First-principles data

[DFT-HSE06] GaSc2In2N5 (C2/m): calculated band gap Eg = 2.50 eV